r2SCAN0 gives InScGe2O7 [C2] (on the lattice of YScGe2O7) a theoretical bandgap of 5.6 eV. BEEF-vdW gives La2NiSn3 [Pmm2] (on the lattice of La2NiGe3) a theoretical bandgap of 0.0 eV. PBEsol predicts that AlNiP [P63/mmc] (on the lattice of MgNiP) has a theoretical bandgap of 0.0 eV. HSE06+D3(BJ) gives SnPtS2TeSe [C2/m] (-2.4% uniaxial strain along [010]) a theoretical bandgap of 1.1 eV. HSE06 predicts that Mo2Ti3Si2C7 [R3m, No. 160] (-2.25% biaxial strain in (0001), no Poisson relaxation) has a theoretical bandgap of 0.0 eV. HSEsol gives BaRbP [P6_3/mmc, No. 194] a theoretical bandgap of 1.2 eV. HSEsol predicts that Zn2NbTi3 [P4/mmm, No. 123] has a theoretical bandgap of 0.0 eV. BLYP gives InCu4Sc [F-43m, No. 216] (+2.4% axial strain along [001] at fixed cross-section) a theoretical bandgap of 0.0 eV. r2SCANh predicts that tetragonal WSrO4 has a theoretical bandgap of 5.7 eV. LDA gives HgMg5S2Se2Te2 [P1, No. 1] a theoretical bandgap of 1.3 eV. DD-r2SCANH gives Al2Se5 [I4/m] a theoretical bandgap of 2.5 eV. HSE12 predicts that NaBrF2 [P63/mmc] (on the lattice of NaClF2) has a theoretical bandgap of 3.6 eV. SCAN0 gives InScS2 [R-3m, No. 166] a theoretical bandgap of 1.7 eV. PBEsol predicts that Sc4GeSe2Te [P2/m, No. 10] has a theoretical bandgap of 0.0 eV. r2SCAN gives CaBa4Se5 [R-3m, No. 166] (shear strain of +2.25% between the [0001] and [1-100] directions) a theoretical bandgap of 2.3 eV. LDA gives PtVTi2 [P4/mmm, No. 123] a theoretical bandgap of 0.0 eV.